Calculated properties

* orthorhombic tin zinc selenide (SnZnSe₂) (Pmmn), neutral Sn on the Zn site, pure-element reservoirs, 32-atom supercell: DFT (PBEsol) E_form 1.14 eV